Crystal	Space group	Method	Film k at 365 nm	Re(ñ) of the film at 365 nm
ScMoO₄	Pbcn	r²SCAN+U with the gap of HSE06, with independent particles	0.07	2.76